DFT results

CH3F adsorbed on Si-terminated C49-TiSi2(021) (axes a < c < b) by rev-vdW-DF2 => ΔE$_{ZPE}$,ads 0.02 eV, net charge of the adsorbed species by Bader analysis -0.03 e, work function change upon adsorption at one adsorbate per 1.36 nm² -0.20 eV, highest harmonic wavenumber of the adsorbate 3034 cm⁻¹
P21/c Hf$_{0.5}$Zr$_{0.5}$O$_{2}$ co-doped with 6.25% Y and 3.12% Ge on the cation sublattice, charge-compensated by vacancies on 1.56% of O sites, stress-free, Zr$_{15}$Hf$_{14}$Y$_{2}$GeO$_{63}$ SQS supercell, one configuration by GGA-PBEsol (remark: not checked against measurements) => total energy relative to the ferroelectric orthorhombic phase (Pca21) -43.4 meV per formula unit
La + Hg system (two neutral atoms in free space), lowest state identified, atoms colliding head-on, vs. initial relative kinetic energy by scalar-relativistic ωB97M-V (remark: not checked against measurements) => r$_{min}$(E = 1000 eV) 0.784 angstrom, r$_{min}$(E = 3000 eV) 0.578 angstrom
H2S adsorbed on GaN(0001), with OH on three in four of the top Ga atoms and H2O on the rest, coverage 0.95 per nm², intact by HSE06-D3//r2SCAN+rVV10 (remark: not checked against measurements; the slab has an unscreened polarization field; the surface is metastable, as it has a lower form) => energy of adsorption, negative when adsorption is favorable -0.41 eV